compound  space group  case  method  remark  result
BaSn2S5  Pccn  (001) surface plane, top layer Ba, then 3 S  r2SCAN+rVV10  -  perpendicular relaxation of the outermost barium atoms away from the slab's central plane -0.49 Å
BaLu2O4  Pnma  (101) surface plane, top layer Lu, then BaO  DFT (r2SCAN)  -  perpendicular relaxation of the outermost lutetium atoms away from the slab's central plane -0.03 Å
Sc3MgIn2  C2/m  (010) surface, ending in Sc3MgIn2 over Sc3MgIn2  DFT (r2SCAN)  -  perpendicular relaxation of the outermost magnesium atoms away from the slab's central plane 0.24 Å
Zn2Ge3O8  C2/m  (111) surface, ending in O over GeO  DFT (r2SCAN)  -  perpendicular relaxation of the outermost oxygen atoms away from the slab's central plane -0.04 Å
Hf2GaC  P63/mmc  (10-11) surface plane, top layer half a layer of C, then Ga  DFT (r2SCAN)  -  perpendicular relaxation of the outermost carbon atoms away from the slab's central plane -0.34 Å
Mg2B  P-3m1  (10-10) surface plane, top layer half a layer of Mg, then MgB  DFT (r2SCAN)  -  perpendicular relaxation of the outermost magnesium atoms away from the slab's central plane 0.22 Å
ordered Ga1.5Al0.5O3  R-3  (01-12) surface plane, top layer 2 O, then GaAl, 2 O and 2 Ga  DFT (r2SCAN)  -  perpendicular relaxation of the outermost oxygen atoms away from the slab's central plane 0.14 Å
Sc6Bi5Te  C2/m  (10-1) surface plane, top layer Sc6Bi5Te, then Sc6Bi5Te  r2SCAN+rVV10  -  perpendicular relaxation of the outermost scandium atoms away from the slab's central plane -0.20 Å; perpendicular relaxation of the outermost bismuth atoms away from the slab's central plane 0.21 Å; perpendicular relaxation of the outermost tellurium atoms away from the slab's central plane 0.10 Å
Sr2InGa2  C2/m  (20-1) surface, ending in Sr over SrGa  DFT (r2SCAN)  -  perpendicular relaxation of the outermost strontium atoms away from the slab's central plane -0.01 Å
Gd2OSe2  Pnma  (101) surface plane, top layer Se (out of GdSe2), then GdSe (out of GdSe2) and GdSe  DFT (r2SCAN)  -  perpendicular relaxation of the outermost selenium atoms away from the slab's central plane -0.16 Å
Sr2N  R-3m  (10-110) surface plane, top layer Sr, then N  r2SCAN+rVV10  -  perpendicular relaxation of the outermost strontium atoms away from the slab's central plane -0.11 Å
kotulskite (PdTe)  P63/mmc  (0001) surface plane, top layer half a layer of Te, then Pd  DFT (r2SCAN)  -  perpendicular relaxation of the outermost tellurium atoms away from the slab's central plane -0.14 Å
Hf2Ti2N3  C2/m  (100) surface plane, top layer half a layer of N, then Hf  DFT (r2SCAN)  -  perpendicular relaxation of the outermost nitrogen atoms away from the slab's central plane -0.20 Å
Rb4Mg3H10  Cmce  (010) surface, ending in RbH over Mg  DFT (r2SCAN)  -  perpendicular relaxation of the outermost rubidium atoms away from the slab's central plane -0.08 Å; perpendicular relaxation of the outermost hydrogen atoms away from the slab's central plane 0.00 Å
La3AlO6  Cmc21  (110) surface plane, top layer O, then La and O  DFT (r2SCAN)  -  perpendicular relaxation of the outermost oxygen atoms away from the slab's central plane -0.34 Å
SrIr  Cmcm  (001) surface plane, top layer SrIr, then SrIr  DFT (r2SCAN)  -  perpendicular relaxation of the outermost strontium atoms away from the slab's central plane 0.12 Å; perpendicular relaxation of the outermost iridium atoms away from the slab's central plane -0.08 Å
HoBi2O4Cl  P4/mmm  (001) surface, ending in half a plane of Cl over Bi  DFT (r2SCAN)  -  perpendicular relaxation of the outermost chlorine atoms away from the slab's central plane -0.34 Å
LiBaSb  P63/mmc  (0001) surface plane, top layer half a layer of Ba, then LiSb  r2SCAN+rVV10  The ionisation energy lies outside the usual range, so it may be wrong  perpendicular relaxation of the outermost barium atoms away from the slab's central plane -0.40 Å
ordered Hg0.2Cd0.8Se  R3m  (11-20) surface plane, top layer HgCd4Se5, then HgCd4Se5  r2SCAN+rVV10  -  perpendicular relaxation of the outermost mercury atoms away from the slab's central plane -0.56 Å; perpendicular relaxation of the outermost cadmium atoms away from the slab's central plane -0.54 Å
alpha-BaZr(PO4)2  C2/m  (001) surface plane, top layer half a layer of Ba, then O  DFT (r2SCAN)  -  perpendicular relaxation of the outermost barium atoms away from the slab's central plane -0.33 Å
Rb2ZrMo3O12  C2/c  (110) surface, ending in O (out of RbMoO) over 2 O, RbMo (out of RbMoO) and RbO  DFT (r2SCAN)  -  perpendicular relaxation of the outermost oxygen atoms away from the slab's central plane 0.12 Å
SrZr4Se8  R-3m  (0001) surface plane, top layer half a layer of Sr, then 4 Se  r2SCAN+rVV10  -  perpendicular relaxation of the outermost strontium atoms away from the slab's central plane -0.32 Å
SrAl2S4  Cccm  (010) surface plane, top layer half a layer of Sr, then S  DFT (r2SCAN)  -  perpendicular relaxation of the outermost strontium atoms away from the slab's central plane -0.57 Å
ScB12  Fm-3m  (110) surface plane, top layer half a layer of ScB2, then 5 B  DFT (r2SCAN)  -  perpendicular relaxation of the outermost scandium atoms away from the slab's central plane -0.24 Å; perpendicular relaxation of the outermost boron atoms away from the slab's central plane -0.02 Å